DFT results

SiO$_{2}$ (silicon dioxide) in I4$_{1}$/amd | non-SCC DFTB (tight binding) | relative total energy (C2221 phase taken as zero): 306.5 meV atom⁻¹